Calculated properties

CsHgSbSe3 (Cmc2_1, #36), +2% (100) biaxial strain / PET-OMat-S (machine-learned potential) / volume 35 Å^3/atom
Sn3SiS8 (Immm) / DFT-PBE / volume 23 Å^3/atom